monoclinic ZrO2 (P21/c), C on O's site next to N on O's site, charge +2, spin 1/2, on the O site with 3 Zr at a mean 2.09 Å and the O site with 3 Zr at a mean 2.09 Å, about C1 symmetry, nucleus: Zr with 5 O at 2.06 to 2.18 Å, 1 N at 2.28 Å and 1 C at 2.29 Å, 2.29 Å from the atom with the most spin; PBEsol on HSE06 geometries (remark: not checked against measurements); ⁹¹Zr nuclear quadrupole coupling constant (NQCC): 31.8 MHz